crystal; symmetry; system; functional; remark; electron affinity χ [eV]; observed
γ-TaNO; -; (001)-oriented surface, 6.4 Å film; GGA-PBEsol; -; 4.2; -
tetragonal SnPb3O4; I4mm; free-standing 2D crystal, 1 layer; rev-vdW-DF2; doubtful; 2.2; -
InGaO3 II; -; (10-10)-oriented surface, 5.8 Å film; GGA-PBE; -; 4.8; -
tetragonal YOI; P4/nmm; free-standing 2D crystal, 2 layers; GGA-PBEsol; -; 2.9; -
InGaN2; P3m1; (11-20) surface, 6.7 Å film; vdW-DF2; -; 4.8; -
tetragonal Ge2CO2; I-4m2; free-standing 2D crystal, 2 layers; LDA; -; 6.5; -
orthorhombic BaH2; -; (100)-oriented surface, 6.6 Å film; vdW-DF-cx; -; 1.6; -
orthorhombic Sb2Se3; Pnma; free-standing 2D crystal, 2 layers; r²SCAN+D3(BJ); -; 4.2; Sb2Se3 (Pnma): electron affinity 4.15 eV
Zr4S4TeSe3; -; free-standing 2D crystal; revTPSS; -; 5.3; -
CdSiP2; R3m; (11-20) surface, 7.8 Å film; GGA-PBEsol; -; 4.7; -
α-cristobalite GeO2; P4_12_12; (001)-oriented surface, 5.5 Å film; GGA-PBE; -; 6.0; -
tetragonal Mg3Zn2O5; I4/mmm; (110)-oriented surface, 4.2 Å film; r²SCAN+D3(BJ)-ATM; -; 2.4; -
MgSiO3; -; slab cut parallel to the (100) plane, about 10 Å thick (on the ordered crystal's own axes); GGA-PBEsol; -; 3.3; -
tetragonal GaPO4; I-4; (100)-oriented surface, 7.4 Å film; SCAN; -; 5.3; -
trigonal ScGe2SbS5; P3m1; free-standing 2D crystal, 1 layer; LDA; doubtful; 4.6; -
α-Bi2Se3; -; free-standing 2D crystal, 2 layers; PBE+D3(BJ); -; 5.1; -